Relaxed structures from a DFT study of interstitial C at the 30° Shockley partial in C (Fd-3m)

They can include metastable forms and reference structures, such as a clean host or a free molecule. Learned potentials proposed many of the starting structures, and made any amorphous part.

The defect in the perfect supercell (C577, charge +2), relaxed in r2SCAN:
577
Lattice="13.0796 -12.3316 0 13.0796 12.3316 0 0 0 10.0687" pbc="T T T"
C 13.092 -12.316 0.007
C 13.085 -10.78 0.003
C 14.535 -10.273 0
C 10.173 -8.73 0.003
C 11.626 -8.219 0.001
C 7.266 -6.678 0.002
C 8.719 -6.166 0.001
C 8.72 -4.624 -0.001
C 5.814 -4.112 0.002
C 5.814 -2.571 0
C 18.891 -2.569 0
C 23.312 -2.48 0.035
C 2.911 -2.055 0.004
C 20.345 -2.059 0.019
C 2.908 -0.515 0.002
C 20.348 -0.509 0.007
C 24.725 -0.483 0.012
C 17.438 0.001 0.001
C 21.802 0.007 0.011
C 17.439 1.543 0.002
C 21.8 1.548 0.006
C 14.532 2.055 -0.001
C 18.892 2.057 0.004
C 23.254 2.06 0.006
C 14.533 3.597 0
C 18.892 3.599 0.003
C 15.986 4.111 0.002
C 20.345 4.112 0.004
C 11.627 5.651 -0.001
C 15.987 5.652 0.003
C 13.083 6.167 0.003
C 17.44 6.166 0.003
C 13.092 7.71 0.013
C 17.442 7.707 0.003
C 14.542 8.223 0.007
C 14.54 9.766 0.007
C 11.666 10.321 0.018
C 10.332 8.33 0.107
C 8.993 8.083 0.455
C 18.161 -6.681 1.246
C 19.637 -4.618 1.246
C 7.991 2.046 1.25
C 7.986 3.587 1.246
C 5.082 4.103 1.249
C 9.442 4.109 1.242
C 9.437 5.668 1.23
C 6.546 6.156 1.242
C 12.357 -10.268 1.263
C 12.354 -8.729 1.26
C 16.709 -8.736 1.253
C 9.446 -8.218 1.262
C 13.806 -8.219 1.257
C 9.446 -6.677 1.259
C 13.804 -6.678 1.255
C 6.54 -6.166 1.261
C 10.898 -6.165 1.258
C 15.257 -6.166 1.253
C 6.541 -4.625 1.26
C 10.899 -4.624 1.256
C 15.257 -4.624 1.253
C 7.993 -4.112 1.258
C 12.351 -4.111 1.255
C 16.711 -4.111 1.253
C 3.637 -2.569 1.262
C 7.994 -2.571 1.256
C 12.352 -2.57 1.255
C 16.711 -2.568 1.256
C 21.067 -2.477 1.323
C 5.089 -2.057 1.26
C 9.446 -2.058 1.255
C 13.805 -2.056 1.255
C 18.164 -2.053 1.26
C 22.546 -2 1.296
C 0.736 -0.504 1.266
C 5.087 -0.517 1.257
C 9.446 -0.517 1.253
C 13.806 -0.514 1.255
C 18.165 -0.51 1.26
C 22.536 -0.48 1.28
C 2.185 0.003 1.262
C 6.54 -0.005 1.255
C 10.899 -0.004 1.254
C 15.258 0 1.257
C 19.618 0.007 1.267
C 23.991 0.021 1.272
C 2.181 1.544 1.259
C 6.537 1.534 1.252
C 10.9 1.538 1.252
C 15.259 1.542 1.258
C 19.619 1.548 1.263
C 23.984 1.556 1.267
C 3.632 2.053 1.256
C 12.352 2.053 1.255
C 16.712 2.056 1.26
C 21.072 2.06 1.265
C 12.353 3.596 1.255
C 16.713 3.598 1.26
C 21.072 3.601 1.262
C 13.807 4.11 1.258
C 18.166 4.112 1.262
C 13.809 5.652 1.262
C 18.167 5.653 1.261
C 10.907 6.18 1.251
C 15.263 6.166 1.262
C 10.99 7.729 1.33
C 15.267 7.708 1.266
C 12.408 8.233 1.297
C 16.718 8.221 1.263
C 12.38 9.782 1.28
C 13.823 10.287 1.271
C 21.084 -3.991 1.425
C 13.083 -10.783 2.522
C 14.534 -10.274 2.518
C 10.173 -8.728 2.521
C 14.532 -8.732 2.515
C 11.626 -8.218 2.519
C 15.984 -8.222 2.512
C 7.266 -6.678 2.519
C 11.625 -6.677 2.516
C 15.983 -6.679 2.51
C 8.719 -6.165 2.518
C 13.078 -6.165 2.514
C 17.438 -6.166 2.507
C 8.72 -4.624 2.516
C 13.078 -4.624 2.513
C 17.439 -4.623 2.508
C 5.815 -4.112 2.519
C 10.172 -4.112 2.515
C 14.53 -4.111 2.512
C 18.896 -4.105 2.512
C 5.815 -2.57 2.517
C 10.173 -2.57 2.513
C 14.531 -2.568 2.513
C 18.89 -2.557 2.522
C 23.27 -2.545 2.548
C 2.914 -2.053 2.523
C 7.267 -2.058 2.515
C 11.626 -2.058 2.513
C 15.984 -2.054 2.515
C 2.911 -0.512 2.52
C 7.267 -0.517 2.513
C 11.626 -0.516 2.512
C 15.985 -0.512 2.516
C 20.341 -0.483 2.539
C 24.715 -0.499 2.53
C 0.007 0.008 2.526
C 4.362 -0.001 2.517
C 8.72 -0.005 2.511
C 13.079 -0.001 2.513
C 17.438 0.002 2.519
C 21.801 0.021 2.536
C 4.36 1.54 2.514
C 8.719 1.537 2.509
C 13.079 1.541 2.513
C 17.438 1.544 2.519
C 21.8 1.556 2.528
C 5.812 2.051 2.511
C 10.172 2.052 2.507
C 14.532 2.055 2.516
C 18.891 2.059 2.522
C 23.254 2.065 2.525
C 5.81 3.593 2.508
C 10.172 3.597 2.505
C 14.533 3.597 2.517
C 18.892 3.6 2.521
C 7.264 4.106 2.505
C 11.626 4.111 2.512
C 15.986 4.111 2.519
C 20.345 4.113 2.521
C 7.265 5.651 2.503
C 11.628 5.654 2.517
C 15.988 5.652 2.521
C 8.712 6.179 2.504
C 13.087 6.168 2.522
C 17.441 6.166 2.521
C 13.111 7.712 2.542
C 17.443 7.707 2.521
C 14.552 8.224 2.533
C 14.545 9.768 2.528
C 11.642 10.291 2.537
C 20.336 -2.008 2.556
C 8.737 7.729 2.608
C 10.206 8.239 2.571
C 12.354 -10.272 3.78
C 12.352 -8.731 3.777
C 16.71 -8.736 3.769
C 9.446 -8.218 3.78
C 13.805 -8.22 3.774
C 9.446 -6.677 3.777
C 13.803 -6.679 3.771
C 18.162 -6.682 3.764
C 6.54 -6.166 3.779
C 10.898 -6.165 3.775
C 15.256 -6.166 3.769
C 19.615 -6.167 3.762
C 6.541 -4.625 3.777
C 10.898 -4.624 3.773
C 15.256 -4.624 3.768
C 19.617 -4.624 3.772
C 7.994 -4.112 3.776
C 12.351 -4.111 3.772
C 16.709 -4.11 3.768
C 21.073 -4.099 3.815
C 3.639 -2.569 3.78
C 7.994 -2.571 3.773
C 12.352 -2.57 3.771
C 16.709 -2.567 3.773
C 21.073 -2.549 3.801
C 5.09 -2.057 3.777
C 9.447 -2.059 3.772
C 13.804 -2.056 3.772
C 18.161 -2.05 3.778
C 22.531 -2.041 3.799
C 0.732 -0.509 3.783
C 5.088 -0.515 3.774
C 9.447 -0.517 3.769
C 13.805 -0.514 3.772
C 18.163 -0.507 3.78
C 22.529 -0.499 3.792
C 2.183 0.002 3.779
C 6.54 -0.004 3.772
C 10.9 -0.004 3.769
C 15.258 0 3.774
C 19.614 0.016 3.79
C 23.983 0.009 3.788
C 2.181 1.543 3.776
C 6.539 1.538 3.768
C 10.9 1.538 3.767
C 15.259 1.542 3.775
C 23.981 1.55 3.783
C 19.617 1.553 3.785
C 7.992 2.05 3.766
C 3.633 2.054 3.772
C 12.353 2.053 3.771
C 16.712 2.057 3.778
C 21.071 2.064 3.785
C 7.992 3.592 3.762
C 12.354 3.596 3.772
C 16.713 3.598 3.778
C 21.072 3.603 3.781
C 5.083 4.107 3.766
C 9.445 4.107 3.761
C 13.807 4.11 3.776
C 18.166 4.112 3.78
C 9.448 5.651 3.759
C 13.81 5.651 3.779
C 18.167 5.653 3.779
C 10.903 6.168 3.776
C 15.263 6.166 3.781
C 10.919 7.715 3.806
C 15.271 7.708 3.786
C 12.371 8.226 3.796
C 16.72 8.221 3.783
C 12.365 9.77 3.793
C 13.815 10.281 3.787
C 13.08 -10.787 5.038
C 14.532 -10.276 5.035
C 10.172 -8.731 5.038
C 14.53 -8.735 5.031
C 11.625 -8.219 5.036
C 15.982 -8.223 5.028
C 7.266 -6.678 5.037
C 11.624 -6.678 5.033
C 15.98 -6.681 5.025
C 8.719 -6.165 5.036
C 13.076 -6.166 5.03
C 17.431 -6.169 5.021
C 8.72 -4.624 5.034
C 13.076 -4.624 5.029
C 17.429 -4.626 5.023
C 5.815 -4.112 5.037
C 10.172 -4.112 5.032
C 14.527 -4.111 5.027
C 18.881 -4.111 5.022
C 5.815 -2.571 5.035
C 10.173 -2.571 5.03
C 14.529 -2.568 5.03
C 18.888 -2.566 5.035
C 2.911 -2.055 5.039
C 7.267 -2.059 5.032
C 11.626 -2.058 5.029
C 15.982 -2.054 5.031
C 20.342 -2.045 5.048
C 2.909 -0.514 5.036
C 7.267 -0.518 5.029
C 11.627 -0.517 5.028
C 15.984 -0.512 5.033
C 20.344 -0.504 5.046
C 24.709 -0.508 5.045
C 0.003 0.003 5.041
C 4.361 -0.002 5.033
C 8.72 -0.006 5.027
C 13.079 -0.002 5.03
C 17.436 0.003 5.037
C 21.799 0.008 5.047
C 4.359 1.539 5.03
C 8.72 1.535 5.024
C 13.08 1.54 5.03
C 17.438 1.545 5.037
C 21.799 1.548 5.043
C 5.811 2.05 5.026
C 10.174 2.047 5.022
C 14.532 2.054 5.033
C 18.89 2.06 5.041
C 23.253 2.06 5.041
C 5.809 3.591 5.022
C 10.175 3.588 5.019
C 14.533 3.596 5.034
C 18.892 3.6 5.039
C 7.263 4.102 5.019
C 11.627 4.107 5.029
C 15.986 4.11 5.037
C 20.345 4.113 5.039
C 7.262 5.644 5.015
C 11.63 5.65 5.033
C 15.988 5.652 5.038
C 8.717 6.159 5.014
C 13.083 6.165 5.038
C 17.441 6.166 5.038
C 8.722 7.706 5.037
C 13.089 7.709 5.048
C 17.443 7.707 5.039
C 14.54 8.222 5.045
C 14.539 9.765 5.043
C 11.632 10.281 5.049
C 23.258 -2.562 5.052
C 10.178 8.225 5.054
C 12.352 -10.275 6.296
C 12.351 -8.733 6.293
C 16.706 -8.74 6.285
C 9.445 -8.219 6.296
C 13.802 -8.222 6.29
C 9.446 -6.678 6.294
C 13.8 -6.68 6.287
C 18.153 -6.688 6.276
C 6.54 -6.166 6.296
C 10.898 -6.165 6.292
C 15.25 -6.168 6.284
C 6.541 -4.625 6.294
C 10.899 -4.624 6.29
C 15.248 -4.625 6.283
C 19.601 -4.632 6.269
C 7.994 -4.112 6.293
C 12.351 -4.111 6.289
C 16.694 -4.112 6.279
C 21.061 -4.115 6.261
C 3.636 -2.57 6.296
C 7.994 -2.571 6.29
C 12.352 -2.57 6.289
C 16.705 -2.568 6.288
C 21.071 -2.568 6.299
C 5.088 -2.058 6.293
C 9.447 -2.059 6.289
C 13.804 -2.056 6.289
C 18.16 -2.053 6.291
C 22.526 -2.052 6.306
C 0.729 -0.512 6.298
C 5.087 -0.517 6.29
C 9.447 -0.519 6.286
C 13.805 -0.514 6.29
C 18.163 -0.511 6.295
C 22.526 -0.509 6.305
C 2.181 -0.001 6.295
C 6.539 -0.006 6.288
C 10.901 -0.007 6.285
C 15.258 0 6.292
C 19.617 0.002 6.302
C 23.98 0.003 6.303
C 2.179 1.54 6.292
C 6.537 1.534 6.284
C 10.902 1.531 6.281
C 15.259 1.542 6.293
C 19.618 1.545 6.3
C 23.979 1.545 6.299
C 7.991 2.044 6.281
C 3.63 2.051 6.288
C 12.353 2.051 6.288
C 16.711 2.056 6.295
C 21.072 2.058 6.301
C 7.99 3.583 6.274
C 12.355 3.594 6.288
C 16.712 3.598 6.295
C 21.072 3.6 6.298
C 5.079 4.102 6.28
C 9.447 4.091 6.271
C 13.807 4.109 6.293
C 18.165 4.112 6.297
C 9.447 5.63 6.258
C 13.807 5.651 6.296
C 18.167 5.653 6.296
C 6.526 6.155 6.269
C 10.899 6.16 6.29
C 15.261 6.166 6.298
C 10.903 7.705 6.306
C 15.263 7.708 6.3
C 12.357 8.222 6.306
C 16.716 8.22 6.298
C 12.357 9.765 6.305
C 13.81 10.278 6.301
C 14.528 -8.737 7.548
C 15.978 -8.227 7.544
C 15.972 -6.685 7.54
C 13.076 -6.166 7.548
C 17.418 -6.175 7.532
C 13.076 -4.624 7.548
C 17.408 -4.63 7.529
C 10.172 -4.112 7.55
C 14.527 -4.111 7.546
C 18.844 -4.118 7.514
C 10.173 -2.571 7.548
C 14.53 -2.569 7.548
C 18.881 -2.571 7.548
C 7.267 -2.06 7.549
C 11.626 -2.058 7.548
C 15.982 -2.055 7.549
C 7.266 -0.52 7.546
C 11.627 -0.517 7.546
C 4.359 -0.005 7.549
C 8.719 -0.009 7.544
C 13.079 -0.002 7.548
C 4.356 1.535 7.546
C 8.719 1.528 7.539
C 13.08 1.54 7.548
C 5.808 2.044 7.542
C 10.176 2.037 7.536
C 5.803 3.583 7.537
C 10.179 3.567 7.526
C 7.256 4.089 7.53
C 11.627 4.102 7.546
C 7.248 5.626 7.519
C 11.626 5.649 7.549
C 8.714 6.125 7.494
C 8.711 7.673 7.463
C 13.079 -10.788 7.554
C 14.531 -10.278 7.551
C 10.172 -8.732 7.554
C 11.625 -8.22 7.552
C 7.266 -6.678 7.554
C 11.624 -6.678 7.55
C 8.719 -6.166 7.553
C 8.72 -4.625 7.551
C 5.814 -4.112 7.553
C 5.814 -2.571 7.551
C 23.253 -2.569 7.564
C 2.91 -2.056 7.555
C 20.343 -2.062 7.559
C 2.908 -0.515 7.552
C 15.984 -0.513 7.551
C 20.346 -0.515 7.561
C 24.707 -0.51 7.56
C 0.002 0.002 7.557
C 17.437 0.001 7.553
C 21.799 0.001 7.562
C 17.439 1.543 7.554
C 21.799 1.545 7.559
C 14.532 2.054 7.551
C 18.892 2.057 7.557
C 23.252 2.058 7.557
C 14.533 3.596 7.552
C 18.892 3.599 7.556
C 15.986 4.111 7.554
C 20.345 4.112 7.556
C 15.987 5.652 7.555
C 13.08 6.165 7.556
C 17.44 6.166 7.555
C 13.081 7.708 7.562
C 17.442 7.707 7.555
C 10.161 8.222 7.563
C 14.536 8.222 7.56
C 14.537 9.764 7.558
C 11.63 10.278 7.563
C 19.524 -4.657 8.746
C 20.959 -4.168 8.652
C 9.455 5.567 8.729
C 12.354 -10.273 8.813
C 12.352 -8.732 8.81
C 16.702 -8.744 8.801
C 9.446 -8.219 8.813
C 13.804 -8.221 8.808
C 9.446 -6.678 8.811
C 13.802 -6.679 8.806
C 18.134 -6.702 8.786
C 6.54 -6.166 8.812
C 10.898 -6.166 8.81
C 15.254 -6.168 8.803
C 19.568 -6.205 8.77
C 6.541 -4.625 8.811
C 10.899 -4.624 8.808
C 15.253 -4.625 8.805
C 7.993 -4.112 8.81
C 12.351 -4.111 8.807
C 16.704 -4.112 8.802
C 3.636 -2.57 8.813
C 7.994 -2.571 8.808
C 12.352 -2.57 8.806
C 16.709 -2.569 8.807
C 21.073 -2.593 8.826
C 5.088 -2.059 8.81
C 9.446 -2.059 8.807
C 13.805 -2.056 8.807
C 18.163 -2.055 8.809
C 22.538 -2.062 8.828
C 0.731 -0.509 8.815
C 5.086 -0.519 8.808
C 9.447 -0.519 8.804
C 13.806 -0.514 8.807
C 18.165 -0.513 8.812
C 22.526 -0.511 8.822
C 2.182 0 8.812
C 6.538 -0.009 8.805
C 10.9 -0.005 8.805
C 15.258 0 8.809
C 19.619 0 8.817
C 23.984 0.006 8.819
C 2.178 1.54 8.809
C 6.535 1.529 8.801
C 10.901 1.534 8.802
C 15.259 1.542 8.81
C 19.619 1.544 8.815
C 23.98 1.547 8.815
C 3.628 2.048 8.805
C 7.988 2.036 8.797
C 12.353 2.052 8.806
C 16.712 2.056 8.812
C 21.072 2.058 8.816
C 7.984 3.567 8.787
C 12.354 3.594 8.806
C 16.713 3.598 8.812
C 21.072 3.6 8.814
C 5.069 4.091 8.796
C 9.451 4.059 8.773
C 13.806 4.109 8.81
C 18.166 4.111 8.813
C 13.808 5.652 8.812
C 18.166 5.653 8.813
C 10.891 6.155 8.813
C 15.261 6.166 8.814
C 10.891 7.712 8.835
C 15.264 7.708 8.816
C 12.357 8.225 8.824
C 16.716 8.22 8.814
C 12.362 9.773 8.821
C 13.814 10.28 8.817
C 8.458 7.337 9.624
C 7.237 4.061 10.049
C 7.194 5.571 10.029
C 8.663 5.994 9.956
C 14.531 -8.733 10.066
C 15.982 -8.223 10.063
C 11.625 -6.678 10.067
C 15.98 -6.682 10.062
C 13.077 -6.166 10.066
C 17.432 -6.171 10.057
C 13.077 -4.624 10.065
C 17.433 -4.628 10.061
C 10.172 -4.112 10.067
C 14.53 -4.111 10.064
C 18.891 -4.11 10.051
C 10.173 -2.57 10.065
C 14.531 -2.569 10.065
C 7.267 -2.059 10.067
C 11.626 -2.058 10.065
C 15.984 -2.055 10.066
C 7.266 -0.519 10.064
C 11.626 -0.516 10.064
C 15.985 -0.513 10.068
C 4.358 -0.006 10.067
C 8.719 -0.006 10.063
C 13.079 -0.002 10.065
C 4.354 1.532 10.064
C 8.718 1.533 10.06
C 13.079 1.54 10.065
C 5.803 2.038 10.061
C 10.172 2.046 10.061
C 5.792 3.569 10.056
C 10.174 3.587 10.055
C 11.626 4.107 10.064
